| Crystal | Symmetry | Theory | Remark | Result |
|---|---|---|---|---|
| VFe$_{2}$Pt$_{3}$ | P4/mmm, tetragonal | r2SCAN meta-GGA | - | second-order elastic constant C$_{11}$ 458 GPa; second-order elastic constant C$_{12}$ 86.7 GPa; second-order elastic constant C$_{13}$ 157 GPa; second-order elastic constant C$_{33}$ 356 GPa; second-order elastic constant C$_{44}$ 123 GPa; second-order elastic constant C$_{66}$ 62.9 GPa |
| C$_{10}$H$_{10}$FNO$_{3}$S | P$\bar{1}$, triclinic | r²SCAN+rVV10 | - | mean Bader atomic volume of carbon 9.3 Å3; mean Bader atomic volume of hydrogen 5.8 Å3; mean Bader atomic volume of oxygen 18.1 Å3; mean Bader atomic volume of nitrogen 14.0 Å3; mean Bader atomic volume of sulfur 15.8 Å3; mean Bader atomic volume of fluorine 15.6 Å3 |
| CuUO4 | P21/c | r²SCAN+U | - | largest sphere-integrated spin magnetic moment 0.69 μ_B; total energy of the lowest non-AM ordering minus that of the lowest AM ordering -2.1 meV per magnetic atom |
| Sr5Bi3 | P63/mcm | r²SCAN+rVV10 | - | closest Sr–Bi contact distance 3.32 Å |
| Y8CP3S3 | R-3m | r2SCAN meta-GGA | - | second-order elastic constant C$_{11}$ 158 GPa; second-order elastic constant C$_{12}$ 42.9 GPa; second-order elastic constant C$_{13}$ 56.3 GPa; second-order elastic constant C$_{33}$ 153 GPa; second-order elastic constant C$_{44}$ 72.0 GPa; second-order elastic constant C$_{14}$ -16.7 GPa |
| Ba$_{2}$GaAmSe$_{5}$ | P$\bar{1}$, triclinic | r²SCAN+rVV10 | - | formation energy per atom -1.82 eV/atom |
| K2RuCl2F4 | C2/m | r2SCAN meta-GGA | - | hole effective mass at 4° from the normal to the ab plane 28 m0; m$_{h}$* along b 35 m0 |
| Fe3(SO4)4·2H2O | P21/c | r²SCAN+U | - | number of 3d electrons per iron atom in filled states 5.8; centre of gravity of the occupied Fe 3d states with respect to the top of the valence band -6.22 eV; number of 1s electrons per hydrogen atom in filled states 0.3; centre of gravity of the occupied H 1s states with respect to the top of the valence band -8.74 eV; number of 3p electrons per sulfur atom in filled states 1.2; centre of gravity of the occupied S 3p states with respect to the top of the valence band -8.12 eV |
| TiTaIrPt | I-4m2 | r2SCAN meta-GGA | - | number of 3d electrons per titanium atom in filled states 2.9; centre of gravity of the occupied Ti 3d states with respect to the Fermi energy -2.11 eV; number of 5d electrons per tantalum atom in filled states 4.0; centre of gravity of the occupied Ta 5d states with respect to the Fermi energy -2.95 eV; number of 5d electrons per iridium atom in filled states 7.9; centre of gravity of the occupied Ir 5d states with respect to the Fermi energy -3.45 eV |
| RbCu$_{2}$MnCl$_{8}$ | P$\bar{1}$, triclinic | HSE06 hybrid DFT | - | calculated smallest direct gap 1.70 eV |
| Li2Mg2Si4O11 | P-1 | r2SCAN meta-GGA | - | second-order elastic constant C$_{44}$ 50.9 GPa; second-order elastic constant C$_{55}$ 64.6 GPa; second-order elastic constant C$_{66}$ 26.9 GPa; second-order elastic constant C$_{14}$ -18.1 GPa; second-order elastic constant C$_{15}$ 3.1 GPa; second-order elastic constant C$_{16}$ 9.5 GPa |
| K$_{3}$Er$_{3}$SnS$_{8}$ | R$\bar{3}$m, rhombohedral | r²SCAN+rVV10 | - | number of 3p electrons per sulfur atom in filled states 4.9; centre of gravity of the occupied S 3p states with respect to the top of the valence band -1.55 eV |
| MgPd$_{4}$Sn | C2/m, monoclinic | r2SCAN meta-GGA | - | formation energy per atom -0.52 eV/atom |
| Sc4As3 | I-43d | r2SCAN meta-GGA | - | mean Bader atomic volume of scandium 12.0 Å3; mean Bader atomic volume of arsenic 29.7 Å3 |
| Ta$_{4}$NiSi | P4/mcc, tetragonal | r2SCAN meta-GGA | metallic, and in good metals electrons carry most of the heat | B/G 1.70; longitudinal speed of sound 5.35 km/s; speed of sound (transverse waves) 3.07 km/s; mean sound velocity v$_{m}$ 3.41 km/s; Θ$_{D}$ 405 K; amorphous limit of the lattice thermal conductivity 1.0 W/(m K) |
| C$_{6}$H$_{6}$IN | P3$_{2}$, trigonal | r²SCAN+rVV10 | - | linear pressure coefficient of E$_{g}$ -207 meV/GPa; calculated dE_g/d ln V 2.29 eV; calculated rate of change of the minimum vertical gap with the natural logarithm of volume 1.05 eV; bulk modulus (K) 11.1 GPa |